compound, symmetry, case, method, remark, result
C6H5BrN2, No. 2, -, DSH, -, calculated band-gap energy 4.6 eV
V2Cr2Al5, Immm, +2% biaxial strain in the (001) plane, DFT-LDA, doubtful, calculated band-gap energy 0.0 eV
AuVTi2, No. 40, -, PBEsol+DMFT, -, largest long-lived d-shell local moment in the paramagnetic state 0.597 μ_B; largest instantaneous d-shell magnetic moment 2.086 μ_B; quasiparticle mass enhancement 1.402
GaAl4BP6, Cm, +2% uniaxial strain along [010], r2SCAN meta-GGA, -, lattice constant a 19.48 Å; lattice parameter b 3.812 Å; lattice parameter c 6.172 Å; density ρ 2.712 g/cm3; average nearest-neighbour interatomic distance 2.243 Å; min. P–1NN distance 1.989 Å